Simulation summary

1. monoclinic ZrO2, pair made of Ga incorporated on the Zr sublattice and Cl incorporated on the O sublattice, charge -1, spin 1/2, on the O site with 3 Zr at a mean 2.09 Å, about C1 symmetry, nucleus: Zr with 7 O at 2.03 to 2.32 Å, 3.97 Å from the atom with the most spin: HSE06 (remark: hardly checked against measurements for such a metal; this charge is never the stable one; much of the isotropic part may be the PAW potential's error; the isotropic part is numerically unsure by about 3 MHz; the orbital term is left out, and may be large; the isotropic part lacks core polarization) ⁹¹Zr Fermi contact term A_iso 5.28 MHz